DFT results

Crystal; Symmetry; Functional; Drude plasma energy ħΩ_p [eV]; Root-mean-square Fermi velocity [×10⁵ m/s]; Bulk resistivity × electron mean free path [×10⁻¹⁶ Ω m²]; Lowest Drude plasma frequency [eV]; ωp,max [eV]; ρλ product along the best axis [×10⁻¹⁶ Ω m²]
HfTiFe4; P-3m1; DFT (r2SCAN); 3.02; 3.09; 17.7; 2.74; 3.51; 12.5